Simulation summary

rearranged form of fluorinated monoclinic HfO2(-111), with F, then modified (O replaced by 2 F: 1.5 per nm²), recoil ejection of HfF5 from the surface, kick along the outward surface normal applied to HfF5 as a unit, bridging ligands included, 2 Hf-O, 1 Hf-F and 5 F-Hf surface bonds, Hf 3.77 Å beneath the topmost atom, 1.31 nm² supercell, T = 0 K by HSE06 on r2SCAN geometries (remark: not checked against measurements) => energy to remove a neutral HfF5 fragment to infinity without any relaxation 15.22 eV